Calculated properties

When an SnS-type monolayer of GeSe (at +2% strain along the zigzag axis with the other axis held, relaxed from a polar start) is calculated with r2SCAN+rVV10 (remark: not checked against measurements), the armchair 2D stress σ_ac (positive = tensile) is 0.40 N/m and the 2D membrane stress in the zigzag (ZZ) direction (+ tensile, − compressive) is 0.89 N/m.